Computed values

- BiMgRaH (P3m1, #156): r²SCAN volume 28.6 Å³/atom